Simulation summary

Q: What does CCSD(T)//ωB97X-D3(BJ) give for the gas-phase ion-pair formation e⁻ + Y(NH2)(NMe2)2 → Y(NMe2)2⁺ + NH2⁻ + e⁻ (remark: not checked against measurements)?
A: The thermochemical threshold energy at 0 K is 8.65 eV.

Task: estimate the one-shot HSE06 on r2SCAN+rVV10 orbitals and geometries result for a substrate-free ZrO2 film 6 cation layers thick, cut parallel to the (111) plane of the monoclinic P21/c crystal (bare, doped with 2 N for O and 1 O vacancy per 49 Å² cell, dopants in the outermost cation layer) (remark: the same calculation in r2SCAN+rVV10 missed its lab check).
Answer: segregation energy from the film's middle (negative if favorable) -0.506 eV per N

Task: estimate the GGA-PBEsol result for gallium segregated at the Mo(110)∥Ru(0001) coincidence interface (Γ = 1/1.05 atoms/nm², 15:16 interface supercell, twisted by 24.7°, Ru lattice strained 3% and 0.9%) (remark: the same calculation in r2SCAN missed its lab check; an idealized interface, with no sites tried inside the Ru).
Answer: Rice-Wang change in the work of separation per solute atom (negative if embrittling) (solute on the Ru fracture surface) -0.30 eV

Q: What does r2SCAN+rVV10//rev-vdW-DF2 give for Al(CH2CHCH2)(N(CH3)2)2 on Al-terminated Ni2Al3(10-11) (remark: the same calculation in rev-vdW-DF2 missed its lab check)?
A: The adsorption energy (negative if bound) is -3.71 eV and the formation energy (against Al(s), CH4(g), NH3(g) and H2(g)) is 3.86 eV.

Task: estimate the ωB97M-V/C-PCM//B3LYP-D4 result for the aqueous cleavage of the Si-N bond of SiF3-N(CH3)2 (a cluster model of SiCN) by water (3 further explicit waters, in pure water, associative path) (remark: this method missed its lab check; in ωB97M-V/SMD it lies below a neighboring minimum, so is no barrier from that side; a structure keeps a stray imaginary mode).
Answer: Gibbs energy of the second transition state relative to the separated reactants (H transfer, 25 °C) 35.9 kJ/mol

Task: estimate the RPBE at r2SCAN's lattice result for a N–vacancy defect pair (N_{O}–V_{In}) in indium gallium zinc oxide InGaZnO4 (P2/m) (Ga and Zn ordered in rows, charge +1, C1 symmetry, local vibrational mode: the 3rd highest of 3 found about its light atoms, mostly of atoms other than the defect's N) (remark: its lab check passed, but had no case like this; the defect has a further local mode, which wasn't calculated; may lie within the host's longitudinal optical band).
Answer: harmonic wavenumber 700 cm-1

Q: What does GGA-PBEsol give for the band of the Si-O stretch of O bonded to Hf and Si (mixed with the Hf-O stretch of O bonded to Hf and Si; one mode per cell) at the reacting site before the step O-HfBr3* + H2O → O-HfBr2(OH)* + HBr (earlier: HfBr4 binds at O-H and loses Br as HBr) on low-cristobalite SiO2(101) (single-silanol coverage: 4.9 nm⁻²) (cell area 1.6 nm²) (remark: such values missed their lab check in r2SCAN+rVV10)?
A: The harmonic wavenumber is 1004 cm-1.

Task: estimate the TASK result for near-interface V_O, amorphous Al2O3 on 1L WSe2 (interface 2, depth 3.8 Å into a-Al2O3, 3 aluminum neighbors) (remark: one site in one model; one charge is only metastable; not converged with the cell's size; a lower structure may be missing; the same calculation in HSE06 missed its lab check).
Answer: transition level above valence band of monolayer WSe2 (+2/+1) 2.22 eV

Q: What does r2SCAN + T-matrix and Boltzmann transport give for interstitial N in α-Al2O3 (defects of charge +3 at 1×10²⁰ cm⁻³, no scattering by free electrons or holes, mean over crystal directions) (remark: this method missed its lab check on dopants that give free carriers; the defect's scattering is probably a little low)?
A: The lattice thermal conductivity at 300 K (free paths limited by boundaries to 20 nm) is 9.92 W/(m K), the lattice thermal conductivity at 300 K (free paths limited by boundaries to 100 nm) is 15.5 W/(m K) and the lattice thermal conductivity at 300 K (free paths limited by boundaries to 1000 nm) is 23.1 W/(m K).

Task: estimate the r²SCAN result for an O atom (bonded to 2 In and 1 Zn at 1.97 to 2.15 Å) in amorphous indium gallium zinc oxide with an atomic ratio of In:Ga:Zn = 2:1:3 (undefected host, quenched structure no. 4) (remark: such values missed their lab check; a learned potential made the glass).
Answer: quadrupole coupling C_Q of ¹⁷O 3.03 MHz and field-gradient asymmetry η 0.71

Q: What does r²SCAN give for a Na–vacancy defect pair (Na_{Zn}–V_{S}) in zinc-blende ZnS (F-43m) (lowest-energy structure taken separately for each charge) (remark: not checked against measurements)?
A: The relaxation volume (charge +1, Fermi level at the valence band top) is 17.9 Å³, the relaxation volume (charge +1, Fermi level at the conduction band bottom) is 27.2 Å³, the slope of the formation energy with tensile biaxial strain in the (001) plane (charge +1, Fermi level at the valence band top) is -71 meV/%, the slope of the formation energy with tensile strain under uniaxial stress along [110] (charge +1, Fermi level at the valence band top, minimum over orientations) is -44 meV/% and the slope of the formation energy with tensile strain under uniaxial stress along [110] (charge +1, Fermi level at the valence band top, maximum over orientations) is -29 meV/%.

Q: What does GGA-PBEsol give for Mn GB diffusion in fcc Cu (along the Σ7 (321)[-111] symmetric tilt GB) (remark: the same calculation in r2SCAN missed its lab check)?
A: The migration barrier of the pair of substitutional Mn and a vacancy on Cu sites (along [-111]) is 1.05 eV, the migration barrier of the pair of substitutional Mn and a vacancy on Cu sites (along [1-45]) is 1.05 eV, the migration barrier of the Mn interstitial or interstitialcy (along [-111]) is 1.18 eV and the migration barrier of the Mn interstitial or interstitialcy (along [1-45]) is 1.18 eV.

Task: estimate the optB88-vdW//rev-vdW-DF2 result for the surface reaction Si3H8_ad → SiH3SiHSiH3_ad + H_ad on Si-terminated TaSi2(10-12) in the presence of 7.9 coadsorbed Br per nm² (surface cell area 1.53 nm²) (remark: the same calculation in rev-vdW-DF2 missed its lab check on clean surfaces' barriers; the surface itself rearranges; an adsorbed state may be short-lived; the layer has a lower arrangement that the search missed; the layer rearranges into a higher form than its reference, and a lower one may exist; may include a further rebuilding of the surface; only an estimate, as no saddle converged).
Answer: reverse activation barrier from the separately adsorbed products 1.24 eV

Task: estimate the transition-state theory with Eckart tunneling on ωB97M-V//ωB97X-D3(BJ) result for the gas-phase abstraction Ir(acac)3 + CH3 → Ir(CH3C(O)CHC(CH2)O)(acac)2 + CH4 (acac: acetylacetonate) (remark: not checked against measurements).
Answer: log10 of the reaction probability per collision (100 °C, high-pressure limit) -8.6, log10 of the reaction probability per collision (200 °C, high-pressure limit) -7.7, log10 of the reaction probability per collision (300 °C, high-pressure limit) -7.1 and log10 of the reaction probability per collision (400 °C, high-pressure limit) -6.6

Q: What does r2SCAN+rVV10//rev-vdW-DF2 give for SiH3SiH2_ad on the Si termination of tetragonal MoSi2(112) already bearing O adatoms at an areal density of 7.3 nm⁻² (surface cell area 1.24 nm²) (remark: the same calculation in rev-vdW-DF2 missed its lab check on clean surfaces; the surface itself rearranges; the layer rearranges into a lower form than its reference; may include a further rebuilding of the surface)?
A: The formation energy (against SiH4(g) and H2(g)) is -0.85 eV and the change in adsorption energy from the clean surface (positive if weaker) is 0.11 eV.

Q: What does HSE give for V_O with added S near the a-SiO2/a-InGaZnO4 interface (z = 0.7 Å into amorphous InGaZnO4, with z = 0 at interface 2) (remark: one site in one model)?
A: The net spin moment (charge state +1) is 1 μB, the length of the S atom's shortest bond, to Si (charge state +1) is 2.140 Å, the intrinsic atomic orbital (IAO) charge of the S atom (charge state +1) is -0.21 e and the largest Hirshfeld spin of one atom, on S (charge state +1) is 0.54 μB.